Calculated properties

We ran r2SCAN on TiNb2O6 [P42/mnm] and found that its cell volume per atom is 11.3 Å³/atom.